amorphous Al2O3 on amorphous In3GaZn2O8, added F atom (bonded to 2 Al at 1.80 to 1.97 Å with an angle of 103°; 5.1 Å into the amorphous Al2O3 from the interface) at an O vacancy with added F (charge +1; 5.1 Å into the amorphous Al2O3 from the interface) in a stack by DFT-HSE06 (remark: one small model of the interface) => intrinsic-atomic-orbital (IAO) charge of F (ground state) -0.47 e